DFT results

With r²SCAN, we obtain for a neutral V_O center in Al5O10As (P2/m, monoclinic) a vacancy-induced change in total magnetic moment of 0.00 Bohr magnetons. With r²SCAN, we obtain for a neutral O vacancy in Sm2Ge2O7 (Pnma) (remark: 4f moments left out) a vacancy-induced change in total magnetic moment of 0.00 Bohr magnetons. Calculations on a neutral Al vacancy in YAl3C3 (R3m) with r²SCAN yield a vacancy-induced change in total magnetic moment of 0.00 Bohr magnetons. With r²SCAN, we obtain for a neutral V_Si center in GeSi4 (I41/a, tetragonal) a vacancy-induced change in total magnetic moment of 0.00 Bohr magnetons. With r²SCAN, we obtain for a neutral V_O center in orthorhombic CaGeO3 perovskite a vacancy-induced change in total magnetic moment of 0.00 Bohr magnetons. Calculations on a neutral Vac_Pt center in Pt2NiV (I4/mmm, tetragonal) with r²SCAN yield a vacancy-induced change in total magnetic moment of 0.00 Bohr magnetons. With r²SCAN, we obtain for a neutral V_N center in Ta3Ti13N16 (Pm-3m, cubic) a vacancy-induced change in total magnetic moment of 0.00 Bohr magnetons. With r²SCAN, we obtain for a neutral Ga vacancy in Ga3F8 (C2/c) a vacancy-induced change in total magnetic moment of 1 Bohr magnetons.